Calculated properties

With r²SCAN+rVV10, we obtain for alpha-NaFeO2-type KCeS<sub>2</sub> a minimum Ce–S interatomic distance of 2.87 angstrom and a minimum K–S interatomic distance of 3.22 angstrom.